Simulation summary

We ran r²SCAN on CuMn$_2$F$_6$ in P2$_1$/c, #14 and found that its density is 4.30 g/cm³, its energy above competing phases is 11 meV/atom and its cohesive energy is 4.28 eV/atom.
We ran PBE on cubic Laves phase ScIr$_2$ and found that its bulk modulus is 218 GPa.
When lithium osmate in C2/m, #12 is calculated with r²SCAN, the net moment is 0.00 μB/atom.
When BaSrZr2O6 in Imm2 (compare: mixture) is calculated with LDA, the computed band gap in LDA is 3.56 eV.
We ran r²SCAN on Li7Pr2C in P2/m and found that its density is 2.47 g/cm³, its energy above competing phases is 21 meV/atom and its states at Fermi level is 0.51 per eV per atom.
When Rb$_2$MgPb in Cmcm, #63 is calculated with r²SCAN, the net moment is 0.00 μB/atom.
We ran r²SCAN+U on K5NiGe2O8 in P-1 and found that its density is 2.97 g/cm³ and its energy above competing phases is 75 meV/atom.
We ran r²SCAN on WNiB in Pnma, #62 and found that its density is 13.72 g/cm³, its energy above competing phases is 14 meV/atom, its cohesive energy is 6.64 eV/atom and its states at Fermi level is 0.55 per eV per atom.
When CsBaCuC$_4$ in R3m, #160 is calculated with r²SCAN, the energy of formation is 0.27 eV/atom.
When RbMnO$_2$ in P$\bar{4}$, #81 is calculated with r²SCAN, the net moment is 0.25 μB/atom.
When AgZn2InS4 in I-4 is calculated with r²SCANh, the net moment is 0.00 μB/atom.
We ran r²SCAN+U on NaMnWBr6 in P312 (remark: the magnetic order is undecided) and found that its largest atomic moment is 4.53 μB, its magnetisation is 0.09 T and its lead of parallel spins over the best other order is -60 meV per magnetic atom.